Computed values

formula & case & theory & remark & BDE at 0 K [eV] \\
\hline
gas-phase dissociation Hacnac → CH3NHC(CH)CH3 + CH3CO & parent molecule: 4-methylamino-3-penten-2-one & CCSD(T)//ωB97X-D3(BJ) & not checked against measurements & 4.56 \\